formula, symmetry, case, method, result
potassium tungstate, #12, -, r2SCAN+rVV10, modulus of elasticity in shear 11 GPa; E-modulus 30 GPa
Bi8 Ce4 Pd3, #115, -, r2SCAN+rVV10, ρ 10.30 g/cm³; energy relative to competing phases 0 meV per atom; cohesive energy 4.16 eV atom⁻¹; N(E_F) 0.59 per eV per atom
MnCoGa, I4mm, (110) surface, r²SCAN, WF 4.58 eV
Ca2 O6 Sb1 Y1, #148, -, r²SCAN, bulk modulus K 142 GPa
orthorhombic inverse perovskite Ca₃SiO, #62, C interstitial (Cᵢ), "the study of a defect (r2SCAN, against HSE06's band edges)", "ΔE_f of the defect at midgap under optimal growth conditions for its formation 2.05 eV; ΔE_f of the interstitial (E_F at mid-gap, μ of the pure element) 1.95 eV"
As2 Mg1 Ni5, #11, -, r²SCAN, magnetization M 0.00 Bohr magnetons per atom
TiAl2, P63/mmc, -, r²SCAN, magnetization M 0.00 Bohr magnetons per atom
S2 Sc4 Te1, #63, -, r²SCAN, Wulff shape elongation 1.17; equilibrium morphology flatness 1.056; Wulff area fraction of the main facet family 57 %; mean specific surface energy of the Wulff polyhedron 0.79 J m-2; ΔE_f (5 nm particle) -1.449 eV atom⁻¹; sphericity Ψ of the equilibrium particle shape 0.88